DFT results

trigonal SrHg2F6 (P-3m1) (metal: Mg) was studied in r²SCAN, where its reduction potential vs. Mg equals 3.63 V and its Mg capacity of the first reduction step equals 89 mAh/g.